Simulation summary

OH-functionalized amorphous SiO2 at 4.1 OH/nm², etch step (*O)3SiF + COF2(g) → (*O)2SiF2 + *OCOF (COF2 breaking the Si-O back bond), at the Si that starts bonded to F at 1.58, O at 1.60, O at 1.61 and O at 1.63 Å, whose 1.63 Å bond breaks, 1.45 nm² cell by r2SCAN+rVV10 (remark: not checked against measurements; one patch of a glass that a learned potential made; one site of one small amorphous model; the reference surface relaxed to a lower form; the surface is metastable, as it has a lower form) → E_ads of the reactant (negative if bound) -0.51 eV, relative energy of the product (separated reactants = 0) -1.76 eV
gas-phase reaction In(dmp) → In + dmp, dmp: 3-dimethylaminopropyl by a collision-limit estimate on ωB97M(2)//PBE0-D3(BJ) (remark: not checked against measurements; spin-orbit coupling is treated only roughly) → log₁₀ of the upper-bound high-pressure-limit rate coefficient in s⁻¹ at 200 °C -10.0, log₁₀ of the upper-bound high-pressure-limit rate coefficient in s⁻¹ at 300 °C -5.2, log₁₀ of the upper-bound high-pressure-limit rate coefficient in s⁻¹ at 400 °C -1.9